Simulation summary

Crystal, System, Method, Remark, Result
monoclinic P21/c ZrO2 with 6.25% cation-site Be doping and 3.12% of O sites vacant for charge compensation, "cell and ions relaxed to zero stress, single Zr30Be2O62 SQS cell", r2SCAN+rVV10, -, average Bader charge per Be atom 1.76 e; average Bader charge per Zr atom 2.68 e; average Bader charge per O atom -1.35 e
monoclinic P21/c Hf0.5Zr0.5O2 with 3.12% cation-site Be doping and 1.56% of O sites vacant for charge compensation, "lattice-matched to the polar phase's (001) plane under 0% biaxial strain, own minimum-energy orientation, cation disorder from a single Zr16Hf15BeO63 SQS", r2SCAN+rVV10, -, average Bader charge per Be atom 1.76 e; average Bader charge per Hf atom 2.72 e; average Bader charge per Zr atom 2.68 e; average Bader charge per O atom -1.36 e
charge-compensated Be-doped tetragonal HfO2 (P42/nmc) with Be on 9.38% of cation sites and vacancies on 4.69% of O sites, "cell and ions relaxed to zero stress, single Hf29Be3O61 SQS cell", r2SCAN+rVV10, "the tetragonal cell is distorted, and is tetragonal only on average", average Bader charge per Be atom 1.76 e; average Bader charge per Hf atom 2.73 e; average Bader charge per O atom -1.38 e
"orthorhombic antipolar Hf0.5Zr0.5O2 (space group No. 61, Pbca) containing beryllium on 3.12% of its cation sites and charge-balancing oxygen vacancies on 1.56% of its O sites", "cell and ions relaxed to zero stress, single Zr16Hf15BeO63 SQS cell", r2SCAN+rVV10, -, average Bader charge per Be atom 1.76 e; average Bader charge per Hf atom 2.73 e; average Bader charge per Zr atom 2.69 e; average Bader charge per O atom -1.36 e
w-BeO:Zn with Zn at 41.7% of cation sites, "cell and ions relaxed to zero stress, single Be28Zn20O48 SQS cell", r2SCAN+rVV10, -, average Bader charge per Be atom 1.76 e; average Bader charge per Zn atom 1.28 e; average Bader charge per O atom -1.56 e
monoclinic P21/c HfO2 with 3.12% cation-site Be doping and 1.56% of O sites vacant for charge compensation, "lattice-matched to the polar phase's (111) plane under 0% biaxial strain, own minimum-energy orientation, cation disorder from a single Hf31BeO63 SQS", r2SCAN+rVV10, the monoclinic phase is strongly distorted, average Bader charge per Be atom 1.76 e; average Bader charge per Hf atom 2.73 e; average Bader charge per O atom -1.37 e
charge-compensated Be-doped tetragonal Hf0.5Zr0.5O2 (P42/nmc) with Be on 9.38% of cation sites and vacancies on 4.69% of O sites, "cell and ions relaxed to zero stress, single Zr15Hf14Be3O61 SQS cell", r2SCAN+rVV10, -, average Bader charge per Be atom 1.76 e; average Bader charge per Hf atom 2.73 e; average Bader charge per Zr atom 2.69 e; average Bader charge per O atom -1.37 e
polar orthorhombic (Pca21) ZrO2 with Be on 3.12% of the cation sites and compensating vacancies on 1.56% of the O sites, "(001) film at +2% biaxial strain, one quasi-random Zr31BeO63 cell", r2SCAN+rVV10, -, average Bader charge per Be atom 1.75 e; average Bader charge per Zr atom 2.69 e; average Bader charge per O atom -1.35 e
monoclinic P21/c HfO2 with 6.25% cation-site Be doping and 3.12% of O sites vacant for charge compensation, "cell and ions relaxed to zero stress, single Hf30Be2O62 SQS cell", r2SCAN+rVV10, -, average Bader charge per Be atom 1.76 e; average Bader charge per Hf atom 2.72 e; average Bader charge per O atom -1.37 e
"orthorhombic antipolar ZrO2 (space group No. 61, Pbca) containing beryllium on 9.38% of its cation sites and charge-balancing oxygen vacancies on 4.69% of its O sites", "cell and ions relaxed to zero stress, single Zr29Be3O61 SQS cell", r2SCAN+rVV10, -, average Bader charge per Be atom 1.76 e; average Bader charge per Zr atom 2.68 e; average Bader charge per O atom -1.36 e